MS-B86bl run on Sc6SnGeN (space group F-43m) finished: DOS within ~0.2 eV of EF = 1.071 states/eV per atom
vdW-DF2 run on ordered VS1.5Se0.5 (space group P3m1) finished: volume per atom = 20 Å³ per atom